HSE06 run on tetragonal AgAl3FeMn (space group I4/mmm) finished: calculated bandgap = 0.0 eV
LDA (VWN) run on orthorhombic Mo3Ta (space group Immm) finished: calculated bandgap = 0.0 eV